Formula & Symmetry & Method & Remark & Energy of mixing from AlAs and AlP in the F-43m structure [meV/atom] \\
\hline
Al2AsP & P-4m2 & WC & doubtful: it includes the strain energy of another functional's geometry & 6.808 \\